Computed values

r2SCAN+SOC run on Sr8CoIrAu2 [I4/mmm] (remark: doubtful: it includes the strain energy of another functional's geometry) finished: mixing enthalpy with respect to P4/mmm Sr4IrAu and P4/mmm Sr4CoAu = -5.061 meV/atom